1. Hg$_2$Cd$_5$S$_7$ in #160: DFT-PBEsol cell volume per atom 25 Å³ per atom
2. CdGeAs$_4$P$_2$ in #187: MACE-MPA-0 (machine-learned potential) cell volume per atom 20 Å³ per atom
3. ZnMgO$_2$ in #123: AM05 cell volume per atom 10 Å³ per atom
4. SbPbPO$_6$ in #149: MACE-MPA-0 (machine-learned potential) cell volume per atom 13 Å³ per atom